DFT results

compound & symmetry & system & functional & result \\
\hline
Ni$_2$PtCo$_3$FeMn & P2/m & - & PBEsol & shortest Fe nearest-neighbour distance 2.499 Å; maximum first-shell bond length around iron 2.542 Å \\
Ba$_3$SiS$_4$O & R3m & - & HSE06 & calculated E$_g$ (direct) 3.919 eV \\
BaSrSn2Se4 & P2/m & - & LDA & calculated bandgap 0.84 eV \\
ordered MnAl$_{0.5}$Ga$_{0.5}$ & P4/mmm & at the lattice parameters of Mn$_2$CuGa & PBEsol & calculated bandgap 0.00 eV \\